[r2SCAN+SOC] fluorite-type Sn2Pt (1 1 0) (Fm-3m), t_film = 6.8 Å: DOS near E_F (about ±0.2 eV) = 0.544 states/eV per atom
[PET-OMat-S (machine-learned potential)] PtFeMnTi (1 1 0) (F-43m), t_film = 4.2 Å: specific surface energy = 1.9 J/m^2
[LDA] Sb2S3, two-dimensional (2D) nanosheet: effective mass of electrons = 0.19 mₑ
[r²SCAN] ZrSe2 (Pca2_1): atomic volume = 23 Å3/atom
[MACE-MPA-0 (machine-learned potential)] TaMnIr2 (P4/mmm), Pb substituting for Ta, 1 in 8: ΔE_sub = 3.2 eV
[r²SCAN] CoPd2Cs2S4 (Fmmm), neutral O_{i}, vs. pure elements, 36 atoms/cell: defect formation enthalpy ΔH_f = -1.3 eV
[HSE06] Bi2Ca3NaH (Immm) (remark: doubtful: it includes the strain energy of another functional's geometry): formation energy = -0.8 eV atom⁻¹
[HSE06] Ga2CuPSe2 (I-4m2): second-order elastic constant C44 = 46.96 GPa, ν_H = 0.280, longitudinal sound velocity v_l (polycrystalline) = 4.922 km/s, S-wave velocity of the polycrystalline material = 2.722 km/s, Θ_D (elastic) = 324.4 K
[HSE06] Nb2Co (I4/mcm), (101) surface, 9.6 Å film (remark: doubtful: it includes the strain energy of another functional's geometry): specific surface energy = 2.8 J/m^2
[SCAN+rVV10] PtMnSe2S2 (P2/m) (remark: not the ground state): formation energy = -0.6 eV atom⁻¹
[r²SCAN] Sn2Ta (I4/mcm), Al_{Sn}, substitution level 1/16: lattice parameter a = 6.952 Å, unit cell dimension c = 5.569 Å, average of the 15 shortest interatomic distances from the doping site = 3.372 Å, relative change in mean atomic volume = 0.649 %
[PBEsol] GaCu2Y2 (C2/c): formation energy = -0.4 eV atom⁻¹
[SevenNet-0 (machine-learned potential)] InZnAgSe3 (Cm): bulk modulus K = 45 GPa
[PBEsol] Fe5Ge (P-3m1), neutral V_{Ge}, 36 atoms per supercell: DOS near E_F (about ±0.4 eV) = 0.878 states/eV per atom, spin polarization P close to the Fermi level = -8.67 %, net spin magnetic moment per cell = 62.17 μ_B, largest atomic spin magnetic moment = 2.403 μ_B
[r2SCAN+SOC] LaZn2Al2 (I4/mmm), Hg substituting for Al, 1 in 10: ΔE_sub = 0.3 eV
[rVV10] In4SSe2Te3 (Cm): DOS near E_F (about ±0.4 eV) = 0.206 states/eV per atom